Simulation summary

Compound & System & Method & Result \\
\hline
intermediate in the aqueous cleavage of the Ge-O bond of Ge(GeH3)2(OH)-OGeH3 (a cluster model of germanium's native oxide) by F⁻ & 3 further explicit waters, etchant at 1 mol/L, associative path; at this point: adduct & B3LYP-D4/C-PCM & Ge-O distance (bond to the leaving group) 1.889 Å; Ge-F distance (new bond) 2.228 Å; angle between the new bond and the bond to the leaving group 172 degrees \\
first TS in the Ge-O bond-breaking reaction of HF$_2$⁻(aq) with the GeO$_2$ model cluster Ge(OH)$_3$-OGe(OH)$_3$ & 2 further explicit waters, etchant at 1 mol/L, associative path; at this point: Ge-F forms and H transfer & B3LYP-D4/C-PCM & Ge-O distance (bond to the leaving group) 1.780 Å; magnitude of the imaginary frequency 98 cm-1; Ge-F distance (forming bond) 2.267 Å; angle between the forming bond and the bond to the leaving group 85 degrees \\
first saddle point on the aqueous acid-hydrolysis path with H$_3$O⁺ for Ge-O bond cleavage in the GeO$_2$ model cluster Ge(OH)$_3$-OGe(OH)$_3$ & 4 further explicit waters, etchant at 1 mol/L, associative path; at this point: Ge-O forms & B3LYP-D4/C-PCM & Ge-O distance (bond to the leaving group) 1.780 Å; magnitude of the imaginary frequency 75 cm-1; Ge-O distance (forming bond) 2.498 Å; angle between the forming bond and the bond to the leaving group 80 degrees \\
intermediate 2 of the aqueous Ge(OH)-OGeOH + HF reaction (Ge-O bond breaking, cluster model of GeO) & 3 further explicit waters, etchant at 1 mol/L, associative path; at this point: adduct & B3LYP-D4/C-PCM & Ge-O distance (bond to the leaving group) 1.874 Å; Ge-F distance (new bond) 1.929 Å; angle between the new bond and the bond to the leaving group 92 degrees \\
the intermediate in the aqueous cleavage of the Ge-O bond of Ge(SiH3)3-OH (a cluster model of SiGe) by HF with H3O⁺ & 3 further explicit waters, etchant at 1 mol/L, its parts already together, associative path; at this point: adduct & B3LYP-D4/C-PCM & Ge-O distance (bond to the leaving group) 2.481 Å; Ge-F distance (new bond) 1.953 Å; angle between the new bond and the bond to the leaving group 179 degrees \\
the second intermediate in the aqueous cleavage of the Ge-O bond of Ge(OH)2F-OSiH3 (a cluster model of SiGe's oxide) by OH⁻ & 3 further explicit waters, etchant at 1 mol/L, associative path; at this point: adduct & B3LYP-D4/C-PCM & Ge-O distance (bond to the leaving group) 1.793 Å \\
sixth transition state in the aqueous cleavage of the Ge-O bond of GeF3-OSi(OH)3 (a cluster model of a silicate of Ge) by H3PO4 & 3 further explicit waters, etchant at 1 mol/L, associative path; at this point: Ge-O breaks & B3LYP-D4/C-PCM & Ge-O distance (bond to the leaving group) 3.305 Å; magnitude of the imaginary frequency 45 cm-1 \\
the third intermediate in the aqueous cleavage of the Ge-O bond of GeF3-OSi(OH)3 (a cluster model of a silicate of Ge) by HF with H3O⁺ & 3 further explicit waters, etchant at 1 mol/L, its parts already together, associative path; at this point: adduct & B3LYP-D4/C-PCM & Ge-O distance (bond to the leaving group) 2.003 Å \\
first TS on the Ge–O cleavage pathway for water attack on the SiGe model cluster GeH(SiH$_3$)$_2$-OH in aqueous solution & 3 further explicit waters, in pure water, associative path; at this point: Ge-O forms and 2 H transfers & B3LYP-D4/C-PCM & Ge-O distance (bond to the leaving group) 2.091 Å; magnitude of the imaginary frequency 230 cm-1; Ge-O distance (forming bond) 2.300 Å; angle between the forming bond and the bond to the leaving group 167 degrees \\
first intermediate in the aqueous cleavage of the Ge-O bond of Ge(OH)F2-OSiH3 (a cluster model of SiGe's oxide) by H2O2 (keeping its O-O bond) & 3 further explicit waters, etchant at 1 mol/L, associative path; at this point: adduct & B3LYP-D4/C-PCM & Ge-O distance (bond to the leaving group) 1.781 Å \\